C12H9F6N4P (No. 4)
functional: r2SCAN+rVV10 shifted to the HSE06 gap
refractive index at 589 nm for light polarized at 43° to a: 1.55
RI at 589 nm (along b): 1.72
principal refractive index at 589 nm (axis inclined 41° to c): 1.79

MgTi5Ir6 (No. 71)
functional: r²SCAN
real relative permittivity (n² − k²) at 633 nm: 17
dielectric loss factor ε″ at 633 nm wavelength: 31

Sc2(SeO3)3·3H2O (No. 161)
functional: r2SCAN shifted to the HSE06 gap
static refractive index n(0): 1.73
clamped-ion dielectric permittivity ε(∞): 3.00
n at 589 nm: 1.76
static electronic birefringence: 0.073
refractive-index anisotropy at 589 nm: 0.078
Abbe no.: 41

Ba2Ag6Zn3 (No. 189)
functional: r²SCAN
⟨q_Bader⟩(Ba): 1.25 e
⟨q_Bader⟩(Ag): -0.37 e
⟨q_Bader⟩(Zn): -0.10 e

Na3PaPu2S6 (No. 12)
functional: r²SCAN
Pa spin moment magnitude (with SOC): 0.94 μ_B
Pu spin moment magnitude (with SOC): 4.78 μ_B
net spin moment with SOC: 11.61 μB per formula unit

Zn3Mn6O16 (P21)
functional: HSE06
largest absolute integrated magnetization in any Mn atomic sphere: 2.58 μ_B
largest absolute integrated magnetization in any O atomic sphere: 0.68 μ_B

CaMg2SbN (No. 123)
functional: r²SCAN
energy spacing of the two uppermost valence bands: 0.00 eV

Sc3Pd12Sn (No. 123)
functional: r²SCAN
n(Sc 3d) per atom summed over filled states: 1.7
centroid of the occupied Sc 3d PDOS (E_F = 0): -2.55 eV
n(Pd 4d) per atom summed over filled states: 9.3
centroid of the occupied Pd 4d PDOS (E_F = 0): -2.71 eV
n(Sn 5s) per atom summed over filled states: 1.4
centroid of the occupied Sn 5s PDOS (E_F = 0): -7.45 eV

La3PtO7 (No. 63)
functional: r²SCAN
incompressibility: 123 GPa

ordered NiSb0.5As0.5 (No. 57)
functional: r²SCAN
reflectance dip wavelength: 420 nm
R_min at the reflectivity dip: 33 %

Fe4OF7 (No. 8)
functional: r2SCAN+U
Weiss temperature: -379 K
magnon bandwidth: 52 meV

Mg3Zn7Ga2 (R-3m)
functional: r²SCAN
imaginary part of the interband dielectric function at 0.5 eV: 147
imaginary part of the interband dielectric function at 0.75 eV: 112
imaginary part of the interband dielectric function at 1 eV: 89
imaginary part of the interband dielectric function at 1.25 eV: 68
imaginary part of the interband dielectric function at 1.5 eV: 44
imaginary part of the interband dielectric function at 2 eV: 29

Y4MgIr (No. 216)
functional: r²SCAN
imaginary part of the interband dielectric function at 0.5 eV: 71
imaginary part of the interband dielectric function at 0.75 eV: 40
imaginary part of the interband dielectric function at 1 eV: 39
imaginary part of the interband dielectric function at 1.25 eV: 27
imaginary part of the interband dielectric function at 1.5 eV: 20
imaginary part of the interband dielectric function at 2 eV: 19

La2AuSn (No. 38)
functional: r²SCAN
elastic constant C44: 17.7 GPa
elastic constant C55: 26.5 GPa
elastic constant C66: 44.9 GPa

Hf6WSb2 (No. 189)
functional: r²SCAN
ρλ along the worst axis: 46.7 ×10⁻¹⁶ Ω m²

CsTlCo2Cl8 (P-1)
functional: r2SCAN+U+rVV10
ΔE_hull: 169 meV per atom
mass per unit volume: 3.46 g cm⁻³
formation energy with SOC: -1.053 eV/atom

cubic calcium metatantalate
functional: r2SCAN shifted to the HSE06 gap
static refractive index n(0): 2.10
clamped-ion dielectric permittivity ε(∞): 4.43
n at 589 nm: 2.17
Abbe no.: 24
threshold energy for direct absorption of 1 per micrometer: 4.17 eV
computed absorption onset energy minus bandgap: 0.18 eV

Ba2MgSnS5 (No. 36)
functional: r2SCAN+rVV10
main component V_zz of the EFG tensor at Mg: 1.22 ×10²¹ V/m²
asymmetry parameter of the electric field gradient at Mg: 0.15
magnitude of e²qQ/h at the Mg site: 5.87 MHz
highest pure quadrupole resonance frequency of magnesium: 1.75 MHz
main component V_zz of the EFG tensor at Sn: -6.52 ×10²¹ V/m²
asymmetry parameter of the electric field gradient at Sn: 0.81

InSnO2F (No. 99)
functional: r2SCAN+rVV10
electron effective mass m_n* (density of states): 0.42 m₀
conduction-band effective DOS at room temperature: 6.8e+18 per cm³
energy distance from the lowest conduction band to the next: 2.56 eV
effective mass of holes: 1.8 m₀
hole density-of-states effective mass: 3.5 m₀
effective valence band density of states (300 K): 1.7e+20 per cm³

MgZr2Ga9 (No. 123)
functional: r²SCAN
imaginary part of the interband dielectric function at 3 eV: 17
imaginary part of the interband dielectric function at 5 eV: 8.0

PdBiAs2 (No. 12)
functional: r²SCAN
density of states at the Fermi level: 0.32 per eV per atom

Pd4AuBi (C2/m)
functional: r²SCAN
ΔE_f: -0.17 eV/atom

Ta4NbS8 (P63/mmc)
functional: r²SCAN
density of states at the Fermi level: 0.27 per eV per atom

C10H28Cl4N4O4 (No. 2)
functional: r2SCAN+rVV10
closest H–N contact distance: 1.05 angstrom
closest C–H contact distance: 1.09 angstrom
closest O–N contact distance: 1.41 angstrom
closest H–Cl contact distance: 1.97 angstrom

CaAg8Zn2 (C2/m)
functional: r²SCAN
avg. Bader vol. (Ca): 12.6 Å^3
avg. Bader vol. (Ag): 19.3 Å^3
avg. Bader vol. (Zn): 13.7 Å^3

Sc2Co2Ni15 (No. 166)
functional: r²SCAN
net spin moment: 0.59 μB/atom

RbNp3O9 (No. 6)
functional: HSE06
computed E_g^dir: 2.60 eV

La4NiSn (No. 11)
functional: r²SCAN
n(La 5d) per atom summed over filled states: 2.2
centroid of the occupied La 5d PDOS (E_F = 0): -1.51 eV
n(La 4f) per atom summed over filled states: 0.1
centroid of the occupied La 4f PDOS (E_F = 0): -1.30 eV
n(Ni 3d) per atom summed over filled states: 8.8
centroid of the occupied Ni 3d PDOS (E_F = 0): -2.28 eV

Mg4PdPt (No. 12)
functional: r²SCAN
imaginary part of the interband dielectric function at 0.5 eV: 35
imaginary part of the interband dielectric function at 0.75 eV: 35
imaginary part of the interband dielectric function at 1 eV: 27
imaginary part of the interband dielectric function at 1.25 eV: 17
imaginary part of the interband dielectric function at 1.5 eV: 12
imaginary part of the interband dielectric function at 2 eV: 9.9

AgPSe (No. 62)
functional: r²SCAN
absorption cross section per unit volume of a small sphere in water from 400 to 700 nm: 7.2 μm²/μm³
absorption cross section per unit volume of a small sphere in water from 700 to 1350 nm: 1.9 μm²/μm³

Sn2OF2 (No. 12)
functional: GW (G₀W₀@r2SCAN)
computed E_g^dir: 4.20 eV
Z(VBM): 0.79
CBM quasiparticle weight Z: 0.81
computed band gap with SOC: 4.02 eV
computed SOC-corrected minimum direct gap: 4.18 eV

KMn(SeO4)2 (No. 2)
functional: r²SCAN
hole mass m_h at 3 degrees from [1−10]: 1.9 m₀
hole mass m_h at 7 degrees from [110]: 42 m₀